Crystal & System & Functional & Remark & Transition-state energy relative to the separately adsorbed products [eV] \\
\hline
the reaction CH3OH* → CH2OH* + H* on Mo(110) precovered with 10.7 F per nm² & 1.12 nm² cell & r²SCAN+rVV10//rev-vdW-DF2 & the same calculation in rev-vdW-DF2 missed its lab check on clean surfaces' barriers; the layer rearranges into a higher form than its reference, and a lower one may exist; the layer has a lower arrangement that the search missed; the barrier may be too high, as the path starts above the reactants' lowest state; counts from the reactant's rearranged layer; the top may be too high, as its layer is in a higher form than the reactant's & 0.99 \\